DFT results

Within r2SCAN+rVV10, PrDyYb₂S₆ (P2₁/m, No. 11) is found to have a net moment without the 4f moments of Pr and Dy of 0.00 μB per formula unit.